TiSi (space group Cmmm), neutral vacancy on the Ti sublattice (V(Ti)), biaxially strained by +0.8% in the (010) plane, cell of 32 atoms; DFT (PBEsol); average outward displacement of the defect's nearest neighbors -0.062 Å; largest host-atom relaxation distance 0.155 Å
Mg3ZnF8 (space group Pmmm), neutral vacancy on the Mg sublattice (V(Mg)) (site 3 of 3), 36-atom supercell; DFT (PBE); average outward displacement of the defect's nearest neighbors 0.173 Å; largest host-atom relaxation distance 0.195 Å
IrPtAl2 (space group P4/mmm), neutral Ir-on-Al antisite (Ir(Al)), 32-atom supercell; DFT (PBE); average outward displacement of the defect's nearest neighbors 0.007 Å; largest host-atom relaxation distance 0.182 Å
clausthalite (PbSe), neutral vacancy on the Se sublattice (V(Se)), 32-atom supercell; r2SCAN meta-GGA; average outward displacement of the defect's nearest neighbors -0.071 Å; largest host-atom relaxation distance 0.071 Å
In4SbP3 (space group P-43m), neutral vacancy on the Sb sublattice (V(Sb)), 32-atom supercell; DFT (PBEsol); average outward displacement of the defect's nearest neighbors -0.387 Å; largest host-atom relaxation distance 0.387 Å
4H-ZnS, neutral vacancy on the S sublattice (V(S)) (site 2 of 2), biaxially strained by +2.4% in the (0001) plane, cell of 32 atoms; DFT (PBE); average outward displacement of the defect's nearest neighbors -0.086 Å; largest host-atom relaxation distance 0.663 Å
ThTc2Si2 (space group I4/mmm), neutral vacancy on the Tc sublattice (V(Tc)), 25-atom supercell, +1.6% in-plane biaxial strain, (001)-oriented in the ordered crystal's frame; DFT (PBEsol); average outward displacement of the defect's nearest neighbors -0.072 Å; largest host-atom relaxation distance 0.076 Å
In3Ga2AlN6 (space group Cm), neutral Ga-on-In antisite (Ga(In)) (site 1 of 3), 36-atom supercell; r2SCAN meta-GGA; average outward displacement of the defect's nearest neighbors -0.156 Å; largest host-atom relaxation distance 0.165 Å
Si3Ge3N8 (space group R3), neutral N vacancy (next to 2 Ge and 1 Si), 28-atom cell; DFT (PBEsol); average outward displacement of the defect's nearest neighbors -0.101 Å; largest host-atom relaxation distance 0.282 Å
CrFeO3 (space group R-3), neutral Fe-on-Cr antisite (Fe(Cr)), 40-atom supercell; r2SCAN meta-GGA; average outward displacement of the defect's nearest neighbors 0.025 Å; largest host-atom relaxation distance 0.028 Å
Ge (space group I41/amd), neutral Ge vacancy, under +0.5% of biaxial strain in the (001) plane, 32-atom cell; DFT (PBEsol); average outward displacement of the defect's nearest neighbors -0.382 Å; largest host-atom relaxation distance 0.385 Å
Ta2O5 (space group C2/m), neutral vacancy on the O sublattice (V(O)) (site 3 of 3), 28-atom supercell; DFT (PBEsol); average outward displacement of the defect's nearest neighbors 0.065 Å; largest host-atom relaxation distance 0.254 Å
InAuSb2 (space group P3m1), neutral Sb-on-In antisite (Sb(In)), 36-atom supercell; DFT (PBEsol); average outward displacement of the defect's nearest neighbors 0.043 Å; largest host-atom relaxation distance 0.113 Å
Nb2VCN2 (space group I4/mmm), neutral vacancy on the Nb sublattice (v(Nb)), 30-atom supercell; DFT (PBE); average outward displacement of the defect's nearest neighbors 0.011 Å; largest host-atom relaxation distance 0.158 Å
TiV3Al2C2 (space group P3m1), neutral Al-on-Ti antisite (Al(Ti)), 32-atom supercell; r2SCAN meta-GGA; average outward displacement of the defect's nearest neighbors 0.002 Å; largest host-atom relaxation distance 0.015 Å
Ge2Si5 (space group C2/m), neutral Ge vacancy (next to 1 Ge and 3 Si), 42-atom cell; DFT (PBEsol); average outward displacement of the defect's nearest neighbors -0.387 Å; largest host-atom relaxation distance 0.601 Å